Ta₂NbAsP₂ (Amm2, #38) was studied in r2SCAN meta-GGA, where its density of states within about 0.2 eV of the Fermi energy equals 0.160 states/eV per atom.
Ti2SSe2Te (P3m1) was studied in OFR2, where its density of states within about 0.2 eV of the Fermi energy equals 0.344 states/eV per atom.
Within DFT-LDA, LiMoOsGa (F4̄3m, #216) (with the lattice vectors of LiMoOsAl) is found to have a density of states within about 0.2 eV of the Fermi energy of 0.137 states/eV per atom.
Within HSE06+D3(BJ), 1T-vanadium ditelluride (P3̄m1, #164) (biaxial ε∥ = -4.5%, (0001) plane) is found to have a density of states within about 0.2 eV of the Fermi energy of 0.347 states/eV per atom, a spin polarisation of the electronic states near the Fermi level of 42.91 %, a maximum atom-resolved spin moment of 1.849 μB, an E_strained − E_unstrained of 27.58 meV atom⁻¹ and an average in-plane stress (σxx + σyy)/2 (tensile > 0) of -4.032 GPa.
GeSi₈C (R3m, #160) (at p = 16 GPa) was studied in rVV10, where its density of states within about 0.2 eV of the Fermi energy equals 0.085 states/eV per atom.
Lu₂InS (R3̄m, #166) was studied in LDA (VWN), where its density of states within about 0.2 eV of the Fermi energy equals 0.421 states/eV per atom and its ⟨vF⟩ equals 5.305 10⁵ m/s.
ZrTiV2Si2 (P4mm) (on the lattice of ZrTiTa2Si2) was studied in r2SCAN meta-GGA, where its density of states within about 0.2 eV of the Fermi energy equals 0.574 states/eV per atom.
Within HSE06 hybrid DFT, HfAuCu (P4/nmm, #129) (with the lattice vectors of HfPdCu) is found to have a density of states within about 0.2 eV of the Fermi energy of 0.266 states/eV per atom.
Ba₃CuN₂O (P4/mmm, #123) was studied in r2SCAN meta-GGA (remark: doubtful: a missing or small moment may come from starting with too little spin, or none), where its density of states within about 0.2 eV of the Fermi energy equals 0.499 states/eV per atom.
Ba₂NiSbO₆ (Fm3̄m, #225) was studied in r²SCAN+SOC, where its density of states within about 0.2 eV of the Fermi energy equals 0.167 states/eV per atom.
Within DFT-LDA, ordered InAs₀.₂Sb₀.₈ (R3m, #160) (with the lattice vectors of Ga₅AsSb₄) is found to have a density of states within about 0.2 eV of the Fermi energy of 0.030 states/eV per atom.
Within r²SCAN+SOC, Cu₃PtGa₄ (P4/mmm, #123) (remark: doubtful) is found to have a density of states within about 0.2 eV of the Fermi energy of 0.312 states/eV per atom.
Within r²SCAN+SOC, W2NbMo5 (C2/m) is found to have a density of states within about 0.2 eV of the Fermi energy of 0.494 states/eV per atom.
Within MS2, ScGa₃Al₂ (P3̄m1, #164) (with the lattice vectors of YGa₃Al₂) is found to have a density of states within about 0.2 eV of the Fermi energy of 0.232 states/eV per atom.
Ca2Rh3As (R-3m) was studied in WC, where its density of states within about 0.2 eV of the Fermi energy equals 0.535 states/eV per atom.
Within DFT (PBEsol), LaAlGe (P6/mmm) (on the lattice of LaGaGe) is found to have a density of states within about 0.2 eV of the Fermi energy of 0.298 states/eV per atom, a directionally averaged bare plasma frequency of 3.128 eV, an ab-plane unscreened plasma frequency of 3.274 eV, a c-axis unscreened plasma energy of 2.812 eV, a direction-averaged ρλ of 27.32 10⁻¹⁶ Ω m² and a ρλ figure of merit for basal-plane transport of 26.18 10⁻¹⁶ Ω m².